Calculated properties

HSE06 ΔSCF on r2SCAN+rVV10 geometries gives a surface Hf atom (bonded to 5 F and 2 O, and to C of the adsorbate; 0.8 Å below the adsorbate-free surface's top heavy atom) beside intact adsorbed MgCp2 on fluorinated (-111) facet of m-HfO2 (θ_F = 18.3 nm⁻²) (coverage 0.76 per nm²) (remark: its lab check passed, but had no case like this; the surface is metastable, as it has a lower form; partly dissociated, with a bond stretched by over 18%; a bond of the surface opens; less sure, as electrons probably drifted into a level that the hole pulls down; less sure for a transition metal in a compound) a core-level Hf 4f7/2 binding-energy shift (relative to the substrate's own line) of 1.47 eV.